Simulation summary

formula & symmetry & system & functional & atomic volume [Å³/atom] \\
\hline
C4H5Br3O3 & P-1 & at 6 GPa & rVV10 & 10.8 \\